| Compound | Space group | Case | Functional | Remark | Result |
|---|---|---|---|---|---|
| Ti2Rh | I4/mmm | at 7.5 GPa | PBEsol | - | density of states N(E) averaged over approximately E_F ± 0.2 eV 0.436 states/eV per atom; average v_F 4.480 10⁵ m/s |
| V4BaO6 | P4/mmm, tetragonal | - | revTPSS | doubtful: it includes the strain energy of another functional's geometry | formation energy -2.38 eV atom⁻¹ |
| InNaGeS4 | I-4, tetragonal | - | r2SCAN | - | calculated smallest direct gap 3.041 eV |
| LaTeSe2O | P4/nmm, tetragonal | +2.25% biaxial strain in the (001) plane | r2SCAN | - | density of states N(E) averaged over approximately E_F ± 0.2 eV 0.173 states/eV per atom; mean in-plane stress σ_∥ (positive = tensile) 3.561 GPa |
| Mo3Ti | R-3m, rhombohedral | -1.5% biaxial strain in the (11-20) plane | PBEsol | - | cell volume per atom 15.0 Å³/atom |
| MnFe2 | C2/m, monoclinic | - | PBEsol | - | formation energy -0.02 eV atom⁻¹ |
| AlScSi2 | P-3m1, trigonal | - | PET-OMat-S (machine-learned potential) | - | G_H 32.80 GPa; Young's modulus E in the Hill approximation 87.00 GPa; elastic modulus C11 134.0 GPa; elastic modulus C12 82.12 GPa; elastic modulus C13 51.99 GPa; elastic modulus C33 119.2 GPa |
| AuNa2K3O2Te | P-4m2, tetragonal | - | PBEsol | - | elastic modulus C13 15.10 GPa; elastic modulus C33 70.41 GPa; elastic modulus C44 6.19 GPa; ν_H 0.312; polycrystalline longitudinal elastic wave velocity v_l 3.444 km s⁻¹; shear sound speed (polycrystalline) 1.799 km s⁻¹ |